formula & symmetry & case & method & result \\
\hline
YRuSn2 & - & film, in (001) orientation,, slab thickness of about 11 Å, indexed in the ordered cell, Sn atoms nearest the surface replaced with In & DFT-PBEsol & mean distance to the nearest neighbour 2.757 Å; height between the outermost atoms 10.46 Å; distance from a replaced site to the nearest atom of the rest of the film 2.672 Å \\
LiMoOsAl & F-43m & (110)-oriented surface, film thickness 4.3 Å & DFT-r2SCAN & mean distance to the nearest neighbour 2.564 Å; distance between the film's outermost nuclei 4.263 Å; shortest distance between two atoms 2.452 Å \\
VRh3 & P63/mmc & (0001) surface, 8.5 Å film & DFT-r2SCAN & mean distance to the nearest neighbour 2.522 Å; distance between the film's outermost nuclei 6.373 Å; shortest distance between two atoms 2.497 Å \\
YScPd2 & - & film, in (110) orientation,, around 7 angstroms thick, outermost palladium swapped out for nickel & DFT-PBEsol & mean distance to the nearest neighbour 2.696 Å; height between the outermost atoms 4.830 Å; distance from a replaced site to the nearest atom of the rest of the film 2.511 Å \\
Ir2Ni & Pnma & (001) surface, 7.9 Å film & DFT-r2SCAN & mean distance to the nearest neighbour 2.521 Å; distance between the film's outermost nuclei 6.319 Å; shortest distance between two atoms 2.487 Å \\
CsYHgSe3 & Cmcm & (110) surface, 4.1 Å film & DFT-HSE06 & mean distance to the nearest neighbour 2.748 Å; distance between the film's outermost nuclei 3.191 Å; shortest distance between two atoms 2.466 Å \\
YTlSSe & P63mc & (11-20) surface, 10.1 Å film & DFT-HSE06 & mean distance to the nearest neighbour 2.785 Å; distance between the film's outermost nuclei 9.570 Å; shortest distance between two atoms 2.578 Å \\
TaVSi & Pnma & (001) surface, 3.9 Å film & DFT-r2SCAN & mean distance to the nearest neighbour 2.515 Å; distance between the film's outermost nuclei 2.496 Å; shortest distance between two atoms 2.472 Å \\
TaNb2Mn3 & P4/mmm & (110)-oriented surface, film thickness 8.6 Å & DFT-r2SCAN & mean distance to the nearest neighbour 2.634 Å; distance between the film's outermost nuclei 6.671 Å; shortest distance between two atoms 2.621 Å \\
MgIrP & Pnma & (100)-oriented surface, film thickness 12.7 Å & DFT-r2SCAN & mean distance to the nearest neighbour 2.426 Å; distance between the film's outermost nuclei 13.40 Å; shortest distance between two atoms 2.221 Å \\
SrPtO3 & R-3 & (10-11)-oriented surface, film thickness 9.2 Å & DFT-HSE06 & mean distance to the nearest neighbour 2.010 Å; distance between the film's outermost nuclei 9.383 Å; shortest distance between two atoms 1.800 Å \\
Ta3Mo & Pmma & (100) surface, 6.9 Å film & DFT-r2SCAN & mean distance to the nearest neighbour 2.759 Å; distance between the film's outermost nuclei 4.614 Å; shortest distance between two atoms 2.732 Å \\
Eu2PI & R-3m & (11-20)-oriented surface, film thickness 6.4 Å & DFT-PBEsol & mean distance to the nearest neighbour 2.929 Å; distance between the film's outermost nuclei 4.484 Å; shortest distance between two atoms 2.782 Å \\
CaPd2InGa & P4/nmm & (100)-oriented surface, film thickness 8.7 Å & DFT-r2SCAN & mean distance to the nearest neighbour 2.615 Å; distance between the film's outermost nuclei 6.926 Å; shortest distance between two atoms 2.435 Å \\
FeCo7 & P-6m2 & (11-20)-oriented surface, film thickness 4.9 Å & DFT-r2SCAN & mean distance to the nearest neighbour 2.362 Å; distance between the film's outermost nuclei 3.919 Å; shortest distance between two atoms 2.348 Å \\
Ni7As2Te & I4/mmm & (100) surface, 3.8 Å film & DFT-r2SCAN & mean distance to the nearest neighbour 2.329 Å; distance between the film's outermost nuclei 2.727 Å; shortest distance between two atoms 2.257 Å \\
AgCu7 & P4/mmm & (110)-oriented surface, film thickness 3.7 Å & DFT-r2SCAN & mean distance to the nearest neighbour 2.452 Å; distance between the film's outermost nuclei 2.136 Å; shortest distance between two atoms 2.409 Å \\
ZnIn2SnSb4 & I-42m & (100)-oriented surface, film thickness 16.0 Å & DFT-r2SCAN & mean distance to the nearest neighbour 2.743 Å; distance between the film's outermost nuclei 16.36 Å; shortest distance between two atoms 2.662 Å \\
Sr6PtBi2 & P-62m & (10-10)-oriented surface, film thickness 15.2 Å & DFT-r2SCAN & mean distance to the nearest neighbour 3.285 Å; distance between the film's outermost nuclei 14.10 Å; shortest distance between two atoms 3.140 Å \\
D024 TiPt3 & - & (0001)-oriented surface, film thickness 11.2 Å & DFT-r2SCAN & mean distance to the nearest neighbour 2.694 Å; distance between the film's outermost nuclei 9.014 Å; shortest distance between two atoms 2.661 Å \\
Pd2Cu7 & P-31m & (11-20)-oriented surface, film thickness 4.5 Å & DFT-r2SCAN & mean distance to the nearest neighbour 2.450 Å; distance between the film's outermost nuclei 3.460 Å; shortest distance between two atoms 2.405 Å \\
Ti3MoCo2Si3 & Amm2 & (010)-oriented surface, film thickness 5.4 Å & DFT-r2SCAN & mean distance to the nearest neighbour 2.427 Å; distance between the film's outermost nuclei 4.088 Å; shortest distance between two atoms 2.305 Å \\
HfIrCuAl & F-43m & (110)-oriented surface, film thickness 4.4 Å & DFT-r2SCAN & mean distance to the nearest neighbour 2.540 Å; distance between the film's outermost nuclei 2.511 Å; shortest distance between two atoms 2.496 Å \\
Ca3PtAl3Sn2 & P-62m & (10-10)-oriented surface, film thickness 18.8 Å & DFT-r2SCAN & mean distance to the nearest neighbour 2.832 Å; distance between the film's outermost nuclei 17.71 Å; shortest distance between two atoms 2.644 Å \\
Cs2SrSn2S4 & C2/m & (100)-oriented surface, film thickness 7.9 Å & DFT-HSE06 & mean distance to the nearest neighbour 2.853 Å; distance between the film's outermost nuclei 6.039 Å; shortest distance between two atoms 2.560 Å \\
MgNi6Ge6 & P6/mmm & (10-11)-oriented surface, film thickness 7.6 Å & DFT-r2SCAN & mean distance to the nearest neighbour 2.410 Å; distance between the film's outermost nuclei 6.438 Å; shortest distance between two atoms 2.325 Å \\
FrCuF3 & I4/mcm & (100)-oriented surface, film thickness 6.6 Å & DFT-r2SCAN & mean distance to the nearest neighbour 2.083 Å; distance between the film's outermost nuclei 5.449 Å; shortest distance between two atoms 1.817 Å \\
Na2TaVSe4 & P-6m2 & (11-20)-oriented surface, film thickness 3.5 Å & DFT-r2SCAN & mean distance to the nearest neighbour 2.600 Å; distance between the film's outermost nuclei 2.132 Å; shortest distance between two atoms 2.451 Å \\
Ca4FeO5 & I4/m & (110)-oriented surface, film thickness 10.4 Å & DFT-r2SCAN & mean distance to the nearest neighbour 2.182 Å; distance between the film's outermost nuclei 9.178 Å; shortest distance between two atoms 1.977 Å \\
Ga5PAs3Sb & R3m & (11-20) surface, 8.1 Å film & DFT-r2SCAN & mean distance to the nearest neighbour 2.427 Å; distance between the film's outermost nuclei 7.249 Å; shortest distance between two atoms 2.318 Å \\
CuAsO4 & I41md & (110) surface, 9.0 Å film & DFT-r2SCAN & mean distance to the nearest neighbour 1.803 Å; distance between the film's outermost nuclei 8.625 Å; shortest distance between two atoms 1.732 Å \\
AuAgIn & P4/nmm & (100) surface, 8.9 Å film & DFT-r2SCAN & mean distance to the nearest neighbour 2.849 Å; distance between the film's outermost nuclei 7.215 Å; shortest distance between two atoms 2.800 Å \\